First-principles data

Formula	Symmetry	Theory	Net moment [μB per atom]
Sn3Ge5O12	R-3	DFT (r2SCAN)	0.00
SnZnAg₁₄	#38	DFT (r2SCAN)	0.00
Sn₂BF₇	#62	DFT (r2SCAN)	0.00
Li2TaVO6	R3	r2SCAN+rVV10	0.00